DFT results

| Compound | Symmetry | System | Method | Remark | Result |
|---|---|---|---|---|---|
| Al2AsSb | P-4m2 | neutral Al vacancy (next to 2 As and 2 Sb), 32-atom cell, from the pure elements | SCAN | doubtful: it includes the strain energy of another functional's geometry | ΔE_f 3.59 eV |
| CdZnGe2O6 | R3 | - | PBE | - | elastic Debye temperature θ_D 393.6 K |
| CaTe | - | thin film exposing the (110) face, t ≈ 9 Å, outermost Ca atoms replaced with Cd | r2SCAN | - | calculated direct band gap 0.616 eV |
| ZrTiN2I2 | Pmm2 | - | LDA | - | calculated largest eigenvalue gap in the neighborhood of the Fermi level 0.284 eV; calculated energy of the lowest unoccupied state relative to the highest occupied state 0.284 eV |
| Heusler Co2MnSi | Fm-3m | (110) surface, 5.8 Å film | LDA | - | E_surf 2.54 J m⁻² |
| rutile WO2 | - | (100) surface, film thickness 7.4 Å | PBEsol | - | mean NN distance 1.942 angstrom; vertical distance between the film's topmost and bottommost nuclei 7.591 angstrom; shortest interatomic distance 1.895 angstrom |
| RbKNb2O6 | Amm2 | N substituting for O (site 4 of 4), 8.33% N | PBE0@PBE | - | calculated energy of the lowest unoccupied state relative to the highest occupied state 2.848 eV; total spin magnetic moment of the cell 1 μ_B; highest spin magnetic moment among all atomic sites 0.246 μ_B |
| NbVMoO8 | Cm | - | r2SCAN | - | unit-cell edge length a 20.01 angstrom; lattice constant b 3.729 angstrom; ∠(a, c) of the conventional cell 90.59 deg |